Calculated properties

Crystal, Space group, Theory, Average volume per atom [Å3/atom]
Li5Ge, No. 155, DFT-HSE06, 15.9